Simulation summary

Compound & Space group & System & Method & Remark & Result & experimental value \\
\hline
(110)-oriented magnesium oxide surface & Fm-3m & 13.4 Å thick film & revPBE & - & calculated electronic band gap 2.24 eV & bulk MgO (NaCl type, Fm-3m): band gap = 8.0 eV \\
Al5PAs4 & R3m & neutral As vacancy (site 1 of 4), 40-atom cell & LAK & - & calculated E_LUMO − E_HOMO 0.000 eV & - \\
PdAu & P4/nmm & (110) surface, 6.1 Å film & r²SCAN & - & work function 5.18 eV & - \\
HfTa4C5 & C2/m & - & r²SCAN+rVV10 & - & density of electronic states g(E) within roughly 0.4 eV on either side of the Fermi level 0.263 states/eV per atom & - \\
(001)-oriented FeSi-type chromium monosilicide surface & - & 11.4 Å thick film & GGA-PBE & doubtful & work function 4.26 eV & CrSi (P213): work function = 3.47 eV (298 K) \\
ordered SnS1.5Se0.5 & Pmc21 & substitutional P impurity at the Se site, 1/4 substitution & PBE+D3(BJ) & - & net magnetic moment of the simulation cell (spin only) 0.929 μ_B; largest local spin magnetic moment μ_spin 0.185 μ_B & - \\
ordered Hf0.5Ti0.5GeSi & C2 & - & GGA-PBEsol & - & volume per atom 15.7 Å³ per atom & - \\
FePtSi2 & P21 & - & PET-OMat-S (machine-learned potential) & - & incompressibility 197 GPa & - \\
copper & - & (111)-cut slab, ~10 Å thick, outermost Cu replaced by Ir & revPBE & - & density of electronic states g(E) within roughly 0.2 eV on either side of the Fermi level 0.787 states/eV per atom & - \\
ordered In0.375Ga0.625Se & Cm & free-standing 2D crystal, 1 monolayer & PBE0@PBE & - & E_vac − E_CBM 3.43 eV & - \\
Co2GeS2Se & P21 & (001) surface, 5.5 Å film & GGA-PBEsol & - & specific surface energy 0.88 J m⁻² & - \\
(100)-oriented Co2Pd surface & Immm & 3.9 Å thick film & MEAM (force field) & - & specific surface energy 2.18 J m⁻² & - \\
thallium monoselenide & I4/mcm & - & SCAN & doubtful: it includes the strain energy of another functional's geometry & formation enthalpy -0.27 eV/atom & formation enthalpy = -61.3 kJ/mol, or -0.318 eV/atom (298 K) \\
PbAl2SnO6 & R3 & - & r²SCAN+rVV10 & doubtful & calculated width of the largest electronic gap close to EF 1.604 eV & - \\
ordered GeS0.5Se0.5 & Pm & - & LDA & - & volume per atom 20.5 Å³ per atom & - \\
ordered W0.4Mo0.6N & P-6m2 & substitutional Hf impurity at the W site, 12.5% Hf doping & WC & - & density of electronic states g(E) within roughly 0.4 eV on either side of the Fermi level 0.504 states/eV per atom & - \\
4H-Ag & P63/mmc & Pt substituting for Ag (site 2 of 2), 25% Pt & r²SCAN & - & density of electronic states g(E) within roughly 0.4 eV on either side of the Fermi level 0.326 states/eV per atom & - \\
Cs2AgInBr6 & I4/mmm & neutral H interstitial, 30-atom cell, from the pure elements & PBE+D3(BJ) & doubtful: it includes the strain energy of another functional's geometry & E_form 0.80 eV & - \\
AlGaAs2 & P3m1 & (11-20) surface, 16.0 Å film & HSE06@PBE & - & E_vac − E_CBM 3.75 eV & - \\
ZrMoS4 & Pmma & neutral Zr monovacancy, 24-atom supercell, referenced to the pure elements & rSCAN & doubtful: it includes the strain energy of another functional's geometry & E_form 6.79 eV & - \\
CuGaAsCl & Cc & - & PET-OMAD-S (machine-learned potential) & - & volume per atom 22.1 Å³ per atom & - \\
CoSi2 & - & (110) film, about 11 Å thick & GGA-PBEsol & - & unit-cell parameter a 3.766 Å; unit-cell edge length b 5.327 Å; average distance from each atom to its closest neighbor 2.288 Å; thickness between the outermost atoms 9.408 Å & - \\
(010)-oriented indium(I) bromide surface & Cmcm & 12.1 Å thick film & GGA-PBE & - & E_vac − E_CBM 3.07 eV & - \\
MoReS2Te2 & Imm2 & - & r²SCAN & - & unit-cell parameter a 7.027 Å; unit-cell edge length b 7.349 Å; lattice parameter c 10.31 Å & - \\
HfNi2Si2 & I4/mmm & substitutional Ga impurity at the Si site, 1/10 substitution & GGA-PBE & doubtful: it includes the strain energy of another functional's geometry & substitution energy E_sub 0.98 eV & - \\
(010)-oriented ordered Na0.5Li0.5O4Cl surface & Amm2 & 3.4 Å thick film & GGA-PBE & - & E_vac − E_CBM 2.17 eV & - \\
(10-10)-oriented Ge3C surface & P63mc & 9.3 Å thick film & LDA & - & work function 4.92 eV & - \\
(10-10)-oriented delta′-niobium nitride surface & P63/mmc & 7.8 Å thick film & GGA-PBEsol & - & density of electronic states g(E) within roughly 0.2 eV on either side of the Fermi level 0.462 states/eV per atom & - \\
ordered AlP0.5As0.5 & P-4m2 & - & GGA-PBEsol & - & hole effective mass (harmonic mean over directions) 0.283 m_0 & - \\
Be2Cd3S4Te & I-4m2 & (100) surface, 3.9 Å film & PBE+D3(BJ) & - & ionization potential (IP) 4.37 eV & - \\
(100)-oriented YSc5N6 surface & C2/m & 9.7 Å thick film & GGA-PBE & - & specific surface energy 2.58 J m⁻² & - \\
(11-20)-oriented Cs2FI surface & R-3m & 7.2 Å thick film & HSE06@PBE & - & ionization potential (IP) 5.62 eV & - \\